Formula & Symmetry & System & Theory & Remark & Highest phonon wavenumber at q = 0 (without LO–TO splitting) [cm⁻¹] \\
\hline
Sr-Au-Ga compound Sr2Au3Ga & Pmm2, no. 25 & - & PET-OMat-S (machine-learned potential) & without LO-TO splitting & 173 \\
Mn-Al compound MnAl5 & P-62m, no. 189 & +1% biaxial strain in the (0001) plane & PBEsol & without LO-TO splitting & 412 \\
ScGe2SbS5 & Cm & - & PET-OMat-S (machine-learned potential) & without LO-TO splitting & 293 \\
AgBiOSe & P4/nmm, no. 129 & +1.5% biaxial strain in the (110) plane & HSE06 & without LO-TO splitting & 413 \\
IrPdO4 & Cmmm & +0.75% biaxial strain in the (001) plane & SevenNet-0 (machine-learned potential) & without LO-TO splitting & 642 \\
lanthanum rhenium silicide LaReSi2 & Cmcm, no. 63 & on the lattice of LaMnSi2 & SevenNet-0 (machine-learned potential) & without LO-TO splitting & 339 \\
Nb-W-Mo compound NbW2Mo3 & Amm2, no. 38 & - & PBEsol & without LO-TO splitting & 265 \\
Mo-Ni-Al compound MoNiAl2 & Fm-3m, no. 225 & - & HSE03 & without LO-TO splitting & 329 \\